Computed values

- Ba₂CdWO₆ [I4/m, tetragonal]: PBEsol calculated largest energy gap near the Fermi level 3.180 eV, calculated energy gap between occupied and unoccupied states 3.180 eV
- KLaFe₂O₆ [P4/mmm, tetragonal]: HISS maximum atom-resolved spin moment 3.735 μ_B
- HfIrGe (10-10) surface [P6₃mc, hexagonal], film 11.0 angstroms in thickness: LDA (remark: doubtful: the cells may differ in a second way, such as a distortion that only some of them made, so their differences needn't come from the stated change) N(E) within ~0.2 eV of E_F 0.650 states/eV per atom
- SiC [Cm, monoclinic], P at the Si position (site 7 of 7), P doping level: 14.3%: HSE06 N(E) within ~0.4 eV of E_F 0.061 states/eV per atom
- anti-ThCr2Si2-type La₂BiO₂, Ta at the Bi position, 1/5 substitution: HSEsol N(E) within ~0.4 eV of E_F 0.328 states/eV per atom
- Y₄Zn₃Al (10-10) surface [R-3m, rhombohedral], film 7.2 angstroms in thickness: HSE06 N(E) within ~0.2 eV of E_F 0.736 states/eV per atom
- Ba2SrCa [P4mm], (110) surface, 16.9 Å film: r2SCAN γ_surf 0.38 J/m2
- NaLiZnTe₂ (11-20) surface [P3m1, trigonal], film 11.0 angstroms in thickness: r2SCAN ionization energy 5.11 eV